Simulation summary

GaGeSe [P-3m1, #164] by r2SCAN+D4 with independent particles and HSE06's gap -> polarization anisotropy of the absorption onset 1.45 eV, theoretical maximum solar cell efficiency for a film 500 nm thick 24.8 %, IPA optical dielectric constant 8.89, α(589 nm) 2.24 per μm